Formula	Space group	Case	Functional	Result
bcc Fe	Im-3m	+2.25% uniaxial strain along [110]	MEAM (force field)	total energy per atom referenced to zero strain 4.234 meV per atom; uniaxial normal stress (compression negative) 5.119 GPa
SnMg6S4Te3	#71	(001)-plane biaxial strain: -0.5%	PET-OMAD-S+D3(BJ) (machine-learned potential)	total energy per atom referenced to zero strain 0.444 meV per atom; average of the two in-plane principal stresses (tension taken as positive) -0.677 GPa
Mg2Cd2S3Se	Cmmm	-2% biaxial strain in the (010) plane	PBEsol+D3(BJ)	total energy per atom referenced to zero strain 9.769 meV per atom; average of the two in-plane principal stresses (tension taken as positive) -4.399 GPa
PtPdGeSi	P21/m	-1% biaxial strain in the (100) plane	CHGNet 0.3.0 (machine-learned potential)	total energy per atom referenced to zero strain 0.920 meV per atom; average of the two in-plane principal stresses (tension taken as positive) -0.814 GPa
NiPtGe2	#26	(001)-plane biaxial strain: -1.2%	PET-MAD-S 1.6 (machine-learned potential)	total energy per atom referenced to zero strain 1.848 meV per atom; average of the two in-plane principal stresses (tension taken as positive) -1.714 GPa
HfNbV2O8	C2/m	-1.2% biaxial strain in the (100) plane	PET-OMat-S (machine-learned potential)	total energy per atom referenced to zero strain 2.733 meV per atom; average of the two in-plane principal stresses (tension taken as positive) -3.254 GPa
AlIn2As3	#119	(110) in-plane biaxial strain of -3.6%, no out-of-plane cell relaxation	r2SCAN	total energy per atom referenced to zero strain 33.16 meV per atom; average of the two in-plane principal stresses (tension taken as positive) -6.005 GPa
Ni3PdGe2Si2	#6	uniaxial [001] strain of +3%	MACE-MPA-0 (machine-learned potential)	total energy per atom referenced to zero strain 4.243 meV per atom; uniaxial normal stress (compression negative) 3.427 GPa